SnGe (space group P63/mmc) by GFN1-xTB (tight binding) (remark: doubtful: it relaxed to a cell whose proportions differ from the given one's by over 8%) -> shear modulus (Hill average) 33.97 GPa, Young's modulus (Hill average) 91.43 GPa, energy relative to the P3m1 structure -199.0 meV/atom, Poisson's ratio (Hill average) 0.346, longitudinal speed of sound in a polycrystal 4.413 km/s, transverse speed of sound in a polycrystal 2.143 km/s
barium strontium titanium oxide Ba₂SrTi₃O₉ (space group P3̄m1) by rigid-ion Morse (force field) -> shear modulus (Hill average) 89.54 GPa, Young's modulus (Hill average) 227.3 GPa, elastic constant C11 311.2 GPa, elastic constant C12 104.1 GPa, elastic constant C13 78.64 GPa, elastic constant C33 335.0 GPa
Hf-Sc-W-Mo compound HfScW₂Mo₂ (space group Imm2) by PET-MAD-S 1.6 (machine-learned potential) -> shear modulus (Hill average) 80.74 GPa, Young's modulus (Hill average) 208.1 GPa, Poisson's ratio (Hill average) 0.288, longitudinal speed of sound in a polycrystal 4.776 km/s, transverse speed of sound in a polycrystal 2.604 km/s, elastic Debye temperature 328.7 K
Sc₃C₂Cl (space group P3̄m1) by DFT-PBEsol -> shear modulus (Hill average) 73.10 GPa, Young's modulus (Hill average) 179.3 GPa, elastic constant C11 252.2 GPa, elastic constant C12 67.56 GPa, elastic constant C13 43.90 GPa